Calculated properties

| Formula | Space group | Functional | Result |
|---|---|---|---|
| Au3Sn2Bi3 | #63 | r²SCAN+rVV10 | volume per atom 25.0 A^3/atom |
| Tl2BiFeO6 | #15 | r²SCAN+U | Fe-site V_zz 1.56 ×10²¹ V/m²; η_Q(Fe) 0.86 |
| SrBiCr2O6 | #1 | r²SCAN+U | ΔH_f -2.24 eV per atom |
| K2U3O8(IO3)4 | #2 | r²SCAN shifted to the HSE06 gap | static index of refraction (electronic only) 1.90; clamped-ion dielectric permittivity ε(∞) 3.63; refractive index n (λ = 589 nm) 1.95; zero-frequency electronic birefringence Δn(0) 0.140; birefringence at 589 nm 0.150; Abbe number V_d 28 |